Q: What does DFT-HSE06 give for CuIr3 in Cmmm (remark: without LO-TO splitting)?
A: The ω_max(Γ) is 224 1/cm.